First-principles data

r2SCAN ΔSCF on r2SCAN+rVV10 geometries run on hydroxyl-covered (0001) face of alpha-Al2O3 bearing 15.3 bridged OH groups per square nanometre, Al atom (in C2H5Al; bonded to C, and to 3 O of the surface) of the adsorbed product of the step O-H* + O-AlEt2* → (O)2AlEt* + C2H6 (earlier: AlEt3 monomer binds at O-H and loses Et as C2H6), coverage 0.73 per nm² (remark: its lab check passed, but had no case like this; its calibration, in a metal, may not carry over; the product may have lower forms) finished: core-level Al 2p3/2 binding energy (from the vacuum level of the adsorbate-free surface, calibrated to one measured line) = 77.30 eV